Compound & Symmetry & Method & net magnetic moment μ [Bohr magnetons per atom] \\
\hline
FeNi2F9 & P-3m1 & PBE+U & 0.00 \\